* alpha-Ga2O3, Cl_O center, defect charge +1, concentration 1e20 cm⁻³, carrier-phonon scattering not included: PBEsol (partly with r2SCAN force constants) + T-matrix and Boltzmann transport (remark: the same calculation in r2SCAN missed its lab check on dopants that give free carriers; the defect's scattering is probably a little low) mean phonon-defect scattering rate (1.5 THz) 1.1 ns⁻¹, mean phonon-defect scattering rate (2 THz) 4.1 ns⁻¹, mean phonon-defect scattering rate (3 THz) 65 ns⁻¹, mean phonon-defect scattering rate (4 THz) 75 ns⁻¹, mean phonon-defect scattering rate (6 THz) 75 ns⁻¹, mean phonon-defect scattering rate (8 THz) 110 ns⁻¹
* ZnTe (space group F-43m), Ge on Te's site, charge -2, no free-carrier scattering, 1e20 defects/cm³: r2SCAN + T-matrix and Boltzmann transport (remark: this method missed its lab check on dopants that give free carriers; the defect's scattering is probably a little low; the change in the bonds probably reaches beyond the atoms calculated) mean phonon-defect scattering rate (0.5 THz) 0.044 ns⁻¹, mean phonon-defect scattering rate (1 THz) 1.1 ns⁻¹, mean phonon-defect scattering rate (1.5 THz) 37 ns⁻¹, mean phonon-defect scattering rate (2 THz) 27 ns⁻¹
* ZnInGaO4 (space group R3m), La_In center, ordered structure, neutral charge state, defect concentration 1×10²⁰ cm⁻³: PBEsol (partly with r2SCAN force constants) + T-matrix and Boltzmann transport (remark: the same calculation in r2SCAN missed its lab check; the real, disordered material conducts heat much less well) mean phonon-defect scattering rate (1.5 THz) 2.8 ns⁻¹, mean phonon-defect scattering rate (2 THz) 21 ns⁻¹
* wurtzite ZnO (space group P63mc), Mn_Zn center, neutral charge state, spin moment 5 μ_B, defect density 1×10²⁰ cm⁻³: r2SCAN + T-matrix and Boltzmann transport (remark: this method missed its lab check; leaves out scattering by the defect's spin or reorientation; the longest shear waves are probably too slow) mean phonon-defect scattering rate (0.5 THz) 0.0075 ns⁻¹, mean phonon-defect scattering rate (1 THz) 0.089 ns⁻¹